Relaxed structures from a DFT study of interstitial Mn at the Lomer edge dislocation in Si (Fd-3m)

They can include metastable forms and reference structures, such as a clean host or a free molecule. Learned potentials proposed many of the starting structures, and made any amorphous part.

The defect in the dipole's cell (MnSi560, net moment 3 μB), relaxed in r2SCAN:
561
Lattice="19.118 -19.3038 -1.9265 19.1181 19.3038 1.9234 0 0 15.3992" pbc="T T T"
Si 19.201 -17.248 -0.001
Si 21.217 -15.865 -0.002
Si 17.392 -15.84 -0.001
Si 15.892 -11.683 -0.002
Si 19.628 -11.739 -0.002
Si 23.47 -11.732 -0.001
Si 12.125 -11.56 -0.001
Si 25.452 -10.369 -0.001
Si 10.194 -10.295 -0.001
Si 14.048 -10.296 -0.001
Si 17.782 -10.321 -0.002
Si 21.552 -10.344 -0.001
Si 8.275 -6.475 0
Si 12.115 -6.474 -0.001
Si 15.825 -6.312 0
Si 19.53 -6.194 -0.001
Si 23.402 -6.165 -0.012
Si 31.322 -6.087 0.011
Si 27.389 -6.029 -0.03
Si 10.194 -5.239 -0.001
Si 6.493 -5.024 0
Si 13.897 -5.024 -0.001
Si 17.575 -4.814 -0.002
Si 21.393 -4.802 -0.002
Si 33.357 -4.751 0.002
Si 25.262 -4.689 -0.027
Si 29.422 -4.604 0.022
Si 9.001 -1.246 -0.001
Si 11.382 -1.246 0
Si 5.413 -0.765 0
Si 14.967 -0.763 0
Si 1.545 -0.709 0
Si 18.831 -0.704 0.002
Si 35.911 -0.668 -0.002
Si 22.683 -0.637 0.019
Si 26.598 -0.533 0.004
Si 31.975 -0.534 0.009
Si 18.852 -18.593 1.924
Si 17.58 -14.485 1.924
Si 21.396 -14.494 1.924
Si 19.532 -13.106 1.924
Si 23.397 -13.133 1.924
Si 15.823 -12.997 1.923
Si 10.194 -9.015 1.924
Si 14.048 -9.013 1.924
Si 17.781 -8.985 1.924
Si 21.551 -8.95 1.921
Si 25.449 -8.924 1.916
Si 29.314 -8.918 1.916
Si 8.263 -7.749 1.925
Si 12.125 -7.749 1.924
Si 15.891 -7.625 1.924
Si 19.624 -7.561 1.924
Si 23.47 -7.562 1.92
Si 27.373 -7.462 1.927
Si 10.193 -3.994 1.924
Si 6.584 -3.723 1.925
Si 13.803 -3.723 1.924
Si 17.385 -3.458 1.924
Si 21.21 -3.432 1.923
Si 25.155 -3.322 1.919
Si 33.472 -3.345 1.923
Si 29.327 -3.101 1.912
Si 8.505 -2.478 1.924
Si 11.882 -2.479 1.924
Si 4.989 -2.099 1.925
Si 15.397 -2.097 1.924
Si 19.192 -2.05 1.923
Si 23.044 -2.01 1.927
Si 35.575 -2.021 1.923
Si 27.054 -1.89 1.911
Si 31.58 -1.893 1.926
Si 7.939 1.896 1.925
Si 12.444 1.896 1.925
Si 3.94 2.022 1.925
Si 16.442 2.024 1.926
Si 20.29 2.066 1.93
Si 24.08 2.113 1.933
Si 34.524 2.102 1.924
Si 27.615 2.468 1.916
Si 30.994 2.469 1.917
Si 10.192 3.111 1.925
Si 6.045 3.344 1.925
Si 14.338 3.344 1.926
Si 18.279 3.444 1.927
Si 22.1 3.472 1.93
Si 25.695 3.719 1.923
Si 32.917 3.716 1.92
Si 29.305 3.984 1.919
Si 8.26 7.483 1.925
Si 12.135 7.477 1.927
Si 16.041 7.565 1.926
Si 19.878 7.564 1.925
Si 23.613 7.622 1.923
Si 27.38 7.744 1.923
Si 10.2 8.921 1.928
Si 14.064 8.926 1.928
Si 17.956 8.956 1.925
Si 21.724 8.983 1.924
Si 25.457 9.008 1.923
Si 23.685 12.991 1.923
Si 16.127 13.129 1.926
Si 19.985 13.106 1.924
Si 18.124 14.495 1.925
Si 21.935 14.486 1.924
Si 19.201 -17.248 3.849
Si 21.218 -15.865 3.848
Si 17.392 -15.841 3.848
Si 15.891 -11.684 3.849
Si 19.629 -11.737 3.848
Si 23.471 -11.726 3.846
Si 12.124 -11.563 3.849
Si 25.453 -10.36 3.847
Si 10.194 -10.295 3.849
Si 14.047 -10.298 3.849
Si 17.78 -10.321 3.849
Si 21.552 -10.341 3.847
Si 8.274 -6.474 3.849
Si 12.114 -6.474 3.849
Si 15.825 -6.311 3.849
Si 19.528 -6.193 3.848
Si 23.395 -6.161 3.846
Si 27.35 -6.013 3.85
Si 31.28 -6.036 3.846
Si 10.194 -5.239 3.849
Si 6.492 -5.024 3.849
Si 13.897 -5.024 3.849
Si 17.575 -4.815 3.848
Si 21.391 -4.803 3.847
Si 25.281 -4.727 3.843
Si 33.342 -4.741 3.848
Si 29.32 -4.562 3.842
Si 9.003 -1.245 3.849
Si 11.384 -1.246 3.849
Si 5.412 -0.765 3.85
Si 14.974 -0.764 3.849
Si 18.844 -0.706 3.849
Si 22.711 -0.659 3.85
Si 35.907 -0.667 3.847
Si 26.659 -0.545 3.843
Si 31.967 -0.541 3.849
Si 7.546 0.545 3.85
Si 12.839 0.545 3.849
Si 3.606 0.669 3.85
Si 16.78 0.671 3.849
Si 20.649 0.718 3.849
Si 24.522 0.77 3.848
Si 34.101 0.768 3.848
Si 28.117 1.243 3.845
Si 30.5 1.241 3.847
Si 6.17 4.742 3.849
Si 25.606 5.021 3.847
Si 33.013 5.018 3.845
Si 29.309 5.231 3.845
Si 23.678 6.309 3.848
Si 27.39 6.469 3.847
Si 31.23 6.467 3.846
Si 21.727 10.318 3.849
Si 25.458 10.291 3.848
Si 19.884 11.74 3.85
Si 23.616 11.679 3.848
Si 22.121 15.843 3.849
Si 18.298 15.867 3.849
Si 20.313 17.251 3.849
Si 1.543 -0.709 3.85
Si 10.193 4.573 3.85
Si 14.216 4.74 3.852
Si 18.106 4.812 3.852
Si 21.919 4.824 3.853
Si 8.232 6.037 3.85
Si 12.156 6.034 3.852
Si 16.108 6.167 3.852
Si 19.97 6.2 3.851
Si 17.96 10.346 3.85
Si 14.072 10.353 3.859
Si 16.045 11.73 3.852
Si 12.154 11.797 3.863
Si 18.852 -18.593 5.773
Si 17.581 -14.484 5.772
Si 21.397 -14.492 5.773
Si 19.533 -13.104 5.773
Si 23.399 -13.129 5.772
Si 15.823 -12.997 5.774
Si 10.194 -9.015 5.774
Si 14.048 -9.013 5.773
Si 17.781 -8.985 5.773
Si 21.551 -8.951 5.772
Si 25.45 -8.924 5.772
Si 29.313 -8.918 5.772
Si 8.263 -7.749 5.774
Si 12.125 -7.749 5.774
Si 15.891 -7.624 5.773
Si 19.625 -7.561 5.773
Si 23.468 -7.562 5.772
Si 27.378 -7.473 5.772
Si 10.194 -3.994 5.774
Si 6.584 -3.723 5.774
Si 13.805 -3.723 5.774
Si 17.386 -3.459 5.773
Si 21.212 -3.432 5.773
Si 25.155 -3.331 5.772
Si 33.467 -3.342 5.772
Si 29.316 -3.102 5.772
Si 8.506 -2.478 5.774
Si 11.882 -2.479 5.774
Si 4.988 -2.099 5.774
Si 15.399 -2.098 5.773
Si 19.195 -2.051 5.773
Si 23.049 -2.013 5.773
Si 35.573 -2.021 5.772
Si 27.054 -1.89 5.772
Si 31.573 -1.892 5.772
Si 7.939 1.896 5.774
Si 12.446 1.895 5.774
Si 3.94 2.022 5.775
Si 16.446 2.023 5.774
Si 20.299 2.059 5.773
Si 24.097 2.101 5.773
Si 34.524 2.101 5.772
Si 27.619 2.475 5.772
Si 30.999 2.474 5.772
Si 10.192 3.111 5.774
Si 6.045 3.344 5.774
Si 14.34 3.343 5.776
Si 18.286 3.439 5.773
Si 22.11 3.463 5.773
Si 25.697 3.721 5.772
Si 32.921 3.719 5.772
Si 29.309 3.989 5.772
Si 8.257 7.488 5.774
Si 12.128 7.488 5.773
Si 16.039 7.566 5.778
Si 19.876 7.567 5.774
Si 23.614 7.622 5.773
Si 27.381 7.743 5.773
Si 10.19 8.935 5.772
Si 14.064 8.927 5.781
Si 17.954 8.957 5.775
Si 21.725 8.983 5.773
Si 25.458 9.007 5.773
Si 23.683 12.992 5.773
Si 16.115 13.135 5.775
Si 19.979 13.108 5.774
Si 18.116 14.497 5.774
Si 21.931 14.487 5.773
Si 19.201 -17.248 7.697
Si 21.218 -15.865 7.697
Si 17.392 -15.84 7.697
Si 15.892 -11.683 7.699
Si 19.629 -11.738 7.698
Si 23.471 -11.726 7.699
Si 12.125 -11.561 7.699
Si 25.453 -10.36 7.698
Si 10.193 -10.295 7.699
Si 14.048 -10.296 7.698
Si 17.781 -10.321 7.698
Si 21.552 -10.341 7.698
Si 8.274 -6.474 7.699
Si 12.114 -6.474 7.698
Si 15.825 -6.311 7.698
Si 19.528 -6.193 7.698
Si 23.395 -6.16 7.699
Si 27.35 -6.012 7.695
Si 31.28 -6.036 7.699
Si 10.194 -5.239 7.699
Si 6.492 -5.024 7.699
Si 13.897 -5.024 7.698
Si 17.575 -4.815 7.698
Si 21.391 -4.803 7.698
Si 25.281 -4.727 7.701
Si 33.342 -4.741 7.697
Si 29.32 -4.562 7.702
Si 9.003 -1.245 7.698
Si 11.385 -1.246 7.699
Si 5.412 -0.766 7.699
Si 14.974 -0.764 7.698
Si 1.543 -0.709 7.699
Si 18.844 -0.707 7.698
Si 22.711 -0.659 7.696
Si 35.907 -0.667 7.696
Si 26.659 -0.545 7.702
Si 31.967 -0.541 7.695
Si 7.546 0.545 7.699
Si 12.839 0.545 7.698
Si 3.606 0.668 7.699
Si 16.781 0.67 7.698
Si 20.649 0.718 7.696
Si 24.521 0.77 7.698
Si 34.101 0.768 7.696
Si 28.117 1.243 7.698
Si 30.5 1.241 7.698
Si 10.192 4.574 7.699
Si 6.17 4.744 7.699
Si 14.213 4.744 7.698
Si 18.108 4.808 7.696
Si 21.919 4.824 7.693
Si 25.607 5.021 7.698
Si 33.013 5.018 7.699
Si 29.309 5.231 7.7
Si 8.232 6.039 7.699
Si 12.15 6.04 7.699
Si 16.111 6.163 7.698
Si 19.97 6.199 7.696
Si 23.679 6.309 7.697
Si 27.39 6.468 7.698
Si 31.23 6.467 7.698
Si 17.957 10.348 7.699
Si 21.725 10.319 7.698
Si 25.458 10.292 7.698
Si 14.06 10.369 7.699
Si 16.04 11.734 7.699
Si 19.881 11.74 7.698
Si 23.615 11.679 7.697
Si 12.134 11.824 7.699
Si 22.12 15.843 7.698
Si 18.295 15.867 7.699
Si 20.311 17.251 7.698
Si 18.854 -18.592 9.622
Si 17.58 -14.485 9.622
Si 21.396 -14.495 9.622
Si 19.532 -13.106 9.622
Si 23.397 -13.134 9.621
Si 15.823 -12.996 9.624
Si 10.194 -9.015 9.623
Si 14.048 -9.012 9.623
Si 17.781 -8.985 9.623
Si 21.551 -8.95 9.624
Si 25.449 -8.924 9.628
Si 29.314 -8.918 9.629
Si 8.263 -7.75 9.624
Si 12.125 -7.749 9.623
Si 15.891 -7.624 9.623
Si 19.624 -7.561 9.622
Si 23.47 -7.562 9.625
Si 27.373 -7.461 9.618
Si 10.193 -3.994 9.624
Si 6.584 -3.723 9.623
Si 13.804 -3.723 9.623
Si 17.385 -3.459 9.622
Si 21.21 -3.432 9.623
Si 25.155 -3.321 9.626
Si 33.472 -3.345 9.622
Si 29.326 -3.1 9.632
Si 8.505 -2.479 9.623
Si 11.882 -2.479 9.624
Si 4.989 -2.099 9.624
Si 15.398 -2.097 9.623
Si 19.192 -2.05 9.623
Si 23.044 -2.009 9.619
Si 35.575 -2.021 9.621
Si 27.054 -1.889 9.634
Si 31.58 -1.893 9.619
Si 7.939 1.896 9.623
Si 12.444 1.896 9.623
Si 3.94 2.023 9.624
Si 16.442 2.024 9.62
Si 20.291 2.065 9.616
Si 24.08 2.113 9.613
Si 34.524 2.102 9.619
Si 27.615 2.468 9.628
Si 30.994 2.469 9.628
Si 10.191 3.111 9.623
Si 6.045 3.345 9.623
Si 14.338 3.344 9.621
Si 18.28 3.442 9.621
Si 22.1 3.472 9.616
Si 25.695 3.719 9.622
Si 32.917 3.716 9.624
Si 29.305 3.984 9.626
Si 8.258 7.487 9.624
Si 12.129 7.487 9.625
Si 16.041 7.564 9.619
Si 19.878 7.564 9.622
Si 23.613 7.621 9.622
Si 27.38 7.744 9.622
Si 10.19 8.935 9.625
Si 14.064 8.926 9.617
Si 17.956 8.955 9.622
Si 21.724 8.983 9.622
Si 25.457 9.007 9.622
Si 23.683 12.992 9.622
Si 16.115 13.135 9.623
Si 19.979 13.107 9.623
Si 18.116 14.496 9.623
Si 21.931 14.486 9.623
Si 19.2 -17.249 11.548
Si 21.217 -15.865 11.547
Si 17.391 -15.841 11.547
Si 15.892 -11.683 11.548
Si 19.629 -11.739 11.547
Si 23.47 -11.732 11.546
Si 12.125 -11.56 11.548
Si 25.452 -10.369 11.545
Si 10.193 -10.295 11.549
Si 14.048 -10.296 11.548
Si 17.782 -10.32 11.548
Si 21.552 -10.344 11.546
Si 8.275 -6.475 11.549
Si 12.115 -6.474 11.548
Si 15.825 -6.312 11.548
Si 19.53 -6.194 11.547
Si 31.322 -6.087 11.534
Si 10.194 -5.24 11.548
Si 6.493 -5.025 11.548
Si 13.897 -5.024 11.548
Si 17.575 -4.814 11.548
Si 21.394 -4.802 11.548
Si 33.357 -4.751 11.542
Si 29.422 -4.604 11.523
Si 9.001 -1.246 11.548
Si 11.382 -1.246 11.548
Si 5.413 -0.765 11.549
Si 14.967 -0.763 11.546
Si 1.545 -0.709 11.549
Si 18.831 -0.704 11.545
Si 35.911 -0.668 11.545
Si 22.683 -0.638 11.528
Si 26.598 -0.533 11.54
Si 31.975 -0.534 11.535
Si 7.546 0.545 11.548
Si 12.836 0.546 11.548
Si 3.607 0.669 11.549
Si 16.772 0.673 11.546
Si 20.63 0.728 11.541
Si 24.495 0.791 11.535
Si 34.107 0.77 11.544
Si 10.193 4.573 11.548
Si 6.17 4.742 11.548
Si 14.216 4.74 11.546
Si 18.107 4.81 11.546
Si 21.92 4.821 11.546
Si 25.605 5.021 11.546
Si 33.013 5.019 11.548
Si 29.31 5.234 11.548
Si 8.232 6.037 11.547
Si 12.156 6.033 11.546
Si 16.108 6.166 11.546
Si 19.971 6.198 11.547
Si 23.678 6.309 11.547
Si 27.389 6.469 11.547
Si 31.23 6.468 11.547
Si 17.961 10.345 11.547
Si 21.727 10.318 11.547
Si 25.458 10.291 11.547
Si 14.073 10.353 11.539
Si 16.045 11.729 11.545
Si 19.883 11.739 11.547
Si 23.616 11.679 11.547
Si 12.154 11.797 11.535
Si 22.121 15.843 11.548
Si 18.298 15.867 11.548
Si 20.313 17.251 11.547
Si 23.402 -6.165 11.557
Si 27.389 -6.029 11.575
Si 25.261 -4.689 11.572
Si 28.101 1.227 11.554
Si 30.489 1.232 11.552
Si 18.854 -18.592 13.473
Si 17.58 -14.485 13.473
Si 21.396 -14.495 13.472
Si 19.532 -13.106 13.472
Si 23.397 -13.134 13.472
Si 15.823 -12.996 13.473
Si 10.195 -9.014 13.473
Si 14.05 -9.012 13.473
Si 17.783 -8.984 13.473
Si 21.552 -8.955 13.472
Si 25.449 -8.941 13.472
Si 29.337 -8.946 13.472
Si 8.264 -7.749 13.474
Si 12.126 -7.749 13.473
Si 15.893 -7.624 13.473
Si 19.628 -7.561 13.472
Si 23.474 -7.574 13.472
Si 27.4 -7.525 13.472
Mn 27.369 -4.246 13.472
Si 10.19 -3.995 13.473
Si 6.584 -3.724 13.474
Si 13.795 -3.725 13.473
Si 17.362 -3.46 13.473
Si 21.153 -3.439 13.472
Si 33.51 -3.36 13.472
Si 24.944 -3.277 13.472
Si 29.564 -3.209 13.472
Si 8.504 -2.478 13.473
Si 11.876 -2.479 13.474
Si 4.991 -2.099 13.474
Si 15.383 -2.096 13.473
Si 19.158 -2.046 13.473
Si 22.923 -1.965 13.473
Si 35.595 -2.023 13.471
Si 26.86 -1.862 13.472
Si 31.658 -1.882 13.472
Si 7.939 1.895 13.473
Si 12.444 1.896 13.473
Si 3.939 2.022 13.474
Si 16.442 2.024 13.473
Si 20.293 2.064 13.473
Si 24.084 2.109 13.473
Si 34.523 2.102 13.471
Si 27.614 2.475 13.472
Si 30.993 2.47 13.472
Si 10.192 3.111 13.473
Si 6.045 3.344 13.473
Si 14.338 3.344 13.473
Si 18.281 3.442 13.473
Si 22.104 3.469 13.473
Si 25.693 3.721 13.472
Si 32.916 3.716 13.472
Si 29.306 3.987 13.472
Si 8.26 7.483 13.473
Si 12.135 7.477 13.471
Si 16.041 7.565 13.472
Si 19.878 7.563 13.473
Si 23.613 7.621 13.472
Si 27.38 7.744 13.472
Si 10.2 8.921 13.47
Si 14.064 8.926 13.47
Si 17.957 8.955 13.473
Si 21.725 8.983 13.472
Si 25.457 9.008 13.472
Si 23.685 12.991 13.472
Si 16.128 13.129 13.471
Si 19.985 13.106 13.472
Si 18.124 14.495 13.472
Si 21.934 14.486 13.473
Si 7.546 0.545 15.399
Si 12.835 0.546 15.399
Si 3.607 0.669 15.399
Si 16.772 0.673 15.399
Si 20.629 0.729 15.405
Si 24.495 0.791 15.41
Si 34.107 0.77 15.398
Si 28.101 1.228 15.389
Si 30.489 1.232 15.393
Si 10.194 4.572 15.399
Si 6.17 4.742 15.398
Si 14.216 4.74 15.399
Si 18.107 4.81 15.399
Si 21.92 4.821 15.4
Si 25.605 5.021 15.398
Si 33.013 5.019 15.396
Si 29.309 5.234 15.396
Si 8.233 6.035 15.398
Si 12.156 6.034 15.399
Si 16.108 6.167 15.399
Si 19.971 6.199 15.399
Si 23.678 6.31 15.398
Si 27.389 6.469 15.397
Si 31.23 6.468 15.396
Si 17.962 10.344 15.398
Si 21.728 10.318 15.398
Si 25.459 10.291 15.397
Si 14.075 10.353 15.398
Si 16.047 11.73 15.398
Si 19.885 11.74 15.398
Si 23.616 11.679 15.397
Si 12.155 11.795 15.398
Si 22.126 15.842 15.398
Si 18.311 15.863 15.398
Si 20.32 17.251 15.398
